First-principles data

| formula | space group | system | method | remark | result | measured |
|---|---|---|---|---|---|---|
| wurtzite aluminum antimonide | - | +2.25% biaxial strain in the (0001) plane | LDA | doubtful | total (electronic + ionic) dielectric constant 13.4 | unstrained AlSb (zincblende, F-43m): static permittivity = 11.21 (300 K) |
| V2TiTaO8 | Cm | -3% biaxial strain in the (001) plane | PBEsol | - | V/N 11.6 Å³/atom | - |
| InCoF5 | Cmcm | - | PBE+U | - | E_form -2.53 eV/atom | - |
| Fe5Pt | Cmmm | - | PBE | - | net magnetic moment μ 2.31 μ_B/atom | - |
| Sn2SiGeO8 | Imm2 | - | r2SCAN | - | computed Eg^dir 2.498 eV | - |
| Au3RbSe2 | P-3m1 | +1.2% biaxial strain in the (0001) plane | PBEsol | without LO-TO splitting | highest-frequency Γ mode without LO–TO splitting 246 cm^-1 | - |
| SnReS4 | P3m1 | at 1 GPa | rev-vdW-DF2 | - | D(E) averaged from about 0.2 eV below to about 0.2 eV above EF 0.437 states/eV per atom; spin polarization P close to the Fermi level 72.18 %; maximum spin magnetic moment on a single atom 0.766 μB | - |
| Li4SrSe2F2 | P4/mmm | - | PBE+D3(BJ) | - | ρ 2.752 g/cm3; avg. NN distance rNN 2.314 Å; lattice parameter a 4.071 Å; unit-cell edge length c 11.34 Å; average of the 2 shortest interatomic distances from the Li site 2.094 Å | - |
| NiPtIrRu | Pmmm | - | PBE | - | V/N 13.8 Å³/atom | - |
| In4SbP3 | P-43m | +1.6% biaxial strain in the (001) plane | GFN1-xTB (tight binding) | without LO-TO splitting | highest-frequency Γ mode without LO–TO splitting 320 cm^-1 | - |
| chalcopyrite copper aluminum diselenide | - | +3% biaxial strain in the (001) plane | PET-OMAD-S (machine-learned potential) | - | strain energy per atom 8.219 meV/atom; average in-plane stress (tensile positive) 2.028 GPa | - |
| LiScZn2O4 | P4/mmm | - | rigid-ion Morse (force field) | - | V/N 10.7 Å³/atom | - |
| Pb2HfTiO6 | P4mm | - | PBE | - | hole conductivity effective mass (directional harmonic mean) 0.519 m_e; energy per atom referenced to the Pmm2 structure -4.30 meV/atom | - |
| Ga2InN3 | P3m1 | - | LDA | - | V/N 12.3 Å³/atom | - |
| HfZnO3 | R3c | -1% biaxial strain in the (11-20) plane | SevenNet-l3i5 (machine-learned potential) | - | strain energy per atom 1.894 meV/atom; average in-plane stress (tensile positive) -2.580 GPa | - |
| LuGa2AlO6 | R3 | - | SevenNet-0 (machine-learned potential) | - | E_form -2.56 eV/atom | - |
| zincblende gallium nitride | F-43m | at 4.5 GPa | PBE | - | relative permittivity εr (electronic contribution, averaged over directions) 5.929 | GaN (zinc blende, F-43m) at ambient pressure: electronic permittivity = 5.35 (single crystal, 300 K) |
| Al3La3N2O6 | Cm | +2.4% uniaxial strain along [001] | PBEsol | - | lattice parameter a 12.19 Å; cell length b 5.820 Å; unit-cell edge length c 7.328 Å; ρ 4.898 g/cm3; avg. NN distance rNN 1.919 Å; minimum first-shell distance around Al 1.687 Å | - |
| Zn2SnO4 | Pbam | -0.5% biaxial strain in the (001) plane | PBEsol | - | computed Eg^dir 1.234 eV | - |
| ZnCdMg6S8 | Cmmm | - | LDA | - | conduction-band effective mass 0.31 m_e | - |
| Al4Te2SeS | P3m1 | - | GW (G0W0@PBEsol) | - | computed energy band gap 1.55 eV | - |
| TaSiC2 | R3m | - | PBEsol | - | ρ 7.961 g/cm3; avg. NN distance rNN 1.955 Å; lattice parameter a 3.188 Å; unit-cell edge length c 16.57 Å; average of the 4 shortest interatomic distances from the Ta site 2.072 Å | - |
| InGaAsSb | Pmm2 | +6.75% shear strain between [100] and [010] | vdW-DF-C09 | - | strain energy per atom 7.250 meV/atom; τ 1.198 GPa | - |
| CdBaPF | P4/nmm | - | PBEsol | - | E_form -1.97 eV/atom | - |